DFT results

We ran PET-OMat-S (machine-learned potential) on HfSc3Ta4Ga4 (I4mm) and found that its ω_max(Γ) of the simulation cell is 226.5 cm⁻¹ and its enthalpy of mixing ΔH_mix from the P4/nmm end members ScTaGa and HfTaGa is 1.766 meV per atom.
When PbSn (R-3m, #166) (uniaxial strain ∥ [1-100]: -3%, transverse dimensions constant) is calculated with HSE, the electronic DOS in a window of about ±0.2 eV centered on the Fermi energy is 0.125 states/eV per atom, the E_strained − E_unstrained is 6.193 meV per atom and the longitudinal stress in uniaxial tension (+) or compression (−) is -1.837 GPa.
When CsRbLiRhBr6 (P3m1) (+1.5% biaxial strain in the (11-20) plane) is calculated with r²SCAN, the unit-cell parameter a is 7.552 Å, the c-axis lattice parameter is 6.530 Å, the crystallographic density Dx is 4.202 g/cc, the mean nearest-neighbour (NN) spacing is 2.760 Å, the shortest Li–X distance (X in the first shell) is 2.701 Å and the d_max from Li to its first coordination shell is 2.730 Å.
When TaPd2 (Cmcm, #63) (ε_biax = +1.6% in the (001) plane, all other strains zero) is calculated with MACE-MPA-0 (machine-learned potential) (remark: doubtful; without LO-TO splitting), the top zone-centre optical mode is 193 cm⁻¹.